{"compound": "ZnInGaSnN4", "space_group": "Pm", "method": "PBEsol", "volume per atom [Å³ per atom]": 13.4}
{"compound": "SSeTe2Zr2", "space_group": "#156", "system": "uniaxial strain ε = +0.5% along [11-20]", "method": "r2SCAN+D3(BJ)", "volume per atom [Å³ per atom]": 27.6}
{"compound": "Ga2InSb2 (gallium indium antimonide)", "space_group": "#164", "method": "PBEsol", "volume per atom [Å³ per atom]": 26.5}
{"compound": "intermetallic LaCeIr2Ga6", "space_group": "#38", "method": "PBEsol", "volume per atom [Å³ per atom]": 19.0}
{"compound": "intermetallic ScCu5", "space_group": "#216", "method": "SCAN", "volume per atom [Å³ per atom]": 13.0}
{"compound": "Mg2CdZnS4 (magnesium cadmium zinc sulfide)", "space_group": "#8", "method": "PBEsol", "volume per atom [Å³ per atom]": 22.2}
{"compound": "Zn2HfO4 (zinc hafnium oxide)", "space_group": "#65", "method": "OFR2", "volume per atom [Å³ per atom]": 11.7}
{"compound": "LiScAlBiO6", "space_group": "R3", "method": "PBEsol", "volume per atom [Å³ per atom]": 11.0}
{"compound": "Al2Ga4N3P3", "space_group": "#21", "method": "r2SCAN+rVV10", "volume per atom [Å³ per atom]": 15.1}
{"compound": "AgAsS4Zn", "space_group": "#82", "method": "AM05", "volume per atom [Å³ per atom]": 21.3}
{"compound": "BiIn4O12Sb3", "space_group": "#6", "method": "HSE06", "volume per atom [Å³ per atom]": 13.5}
{"compound": "intermetallic PdPt5Ag2", "space_group": "#71", "system": "uniaxial strain ε = +1.6% along [001]", "method": "r2SCAN", "volume per atom [Å³ per atom]": 15.6}